bare m-HfO2(001) surface, surface Hf atom (bonded to 5 O, and to F of the adsorbate; 0.8 Å below the adsorbate-free surface's top heavy atom) beside reacted F2 (split into 2 × F (on Hf)), surface coverage 0.95 nm⁻² by r2SCAN ΔSCF on r2SCAN+rVV10 geometries (remark: its lab check passed, but had no case like this; the surface is metastable, as it has a lower form; other products may be lower; less sure for a transition metal in a compound) => core-level Hf 4f7/2 binding-energy shift (relative to the substrate's own line) -0.03 eV, initial-state part of the Hf 4f7/2 shift (relative to the substrate's own line) -0.39 eV, final-state (screening) part of the Hf 4f7/2 shift (relative to the substrate's own line) 0.36 eV